{"compound": "amorphous 2:1:1 indium-gallium-zinc oxide", "system": "metal atom (of those within 4 Å) whose 1s level changes most at an O vacancy (charge +2)", "method": "HSE06 on r²SCAN geometries", "remark": "such values missed their lab check, which had only other elements; a learned potential made the glass; some sites include a lasting rearrangement of the glass", "size of the quadrupole coupling C_Q of ¹¹⁵In (mean over 17 sites where that is In) [MHz]": 300, "size of the quadrupole coupling C_Q of ¹¹⁵In (lowest of 17 sites where that is In) [MHz]": 172, "size of the quadrupole coupling C_Q of ¹¹⁵In (highest of 17 sites where that is In) [MHz]": 492, "scatter (1σ) of the size of the quadrupole coupling C_Q of ¹¹⁵In (over 17 sites where that is In) [MHz]": 103, "size of the quadrupole coupling C_Q of ¹¹⁵In (mean over the 9 sites where it's bonded to 5 O) [MHz]": 280}
{"compound": "amorphous InGaO_x (In/Ga = 1/1)", "system": "metal with a share of the trapped electrons at an O vacancy (charge 0)", "method": "r2SCAN meta-GGA", "remark": "such values missed their lab check, which had only other elements; a learned potential made the glass; some sites may ionize in a larger cell; some sites aren't minima in HSE06; some sites include a lasting rearrangement of the glass", "size of the quadrupole coupling C_Q of ¹¹⁵In (mean over the 7 sites where it's bonded to 5 O) [MHz]": 204}
{"compound": "amorphous InZnO_x (In/Zn = 1/3)", "system": "metal with a share of the trapped electrons at an O vacancy holding one H (charge -1; with two electrons trapped on metals)", "method": "LAK on r²SCAN geometries", "remark": "such values missed their lab check, which had only other elements; a learned potential made the glass; most sites may ionize in a larger cell; some sites aren't minima in HSE06; some sites include a lasting rearrangement of the glass; most sites are probably less stable than at charge +1", "size of the quadrupole coupling C_Q of ¹¹⁵In (mean over the 3 sites where it's bonded to 5 O) [MHz]": 238}